Calculated properties

Crystal & Space group & System & Method & Remark & Result \\
\hline
Al3Nb & I4/mmm, #139 & Y dissolved, rich limits set by the pure elements or spontaneous vacancies, ignoring other compounds & optB86b-vdW on r2SCAN geometries & the same calculation in r2SCAN missed its lab check & equilibrium Ea for Al-vacancy-assisted diffusion from the ground-state site, Nb-rich 2.92 eV; Q (V_Al mechanism, equilibrium, Al-rich, from the most stable site) 5.68 eV \\
Al2Pt & Fm-3m, #225 & Sc dissolved, rich limits set by the pure elements or spontaneous vacancies, ignoring other compounds & RPBE on r2SCAN geometries & the same calculation in r2SCAN missed its lab check & equilibrium Ea for Al-vacancy-assisted diffusion from the ground-state site, Pt-rich 1.52 eV; Q (V_Al mechanism, equilibrium, Al-rich, from the most stable site) 2.84 eV \\